DFT results

## Si: the Si(001) surface with 1 C, 2 Cl and 1 Si added, structure 782f68
PBEsol results
relative energy (starting structure = 0): -2.09 eV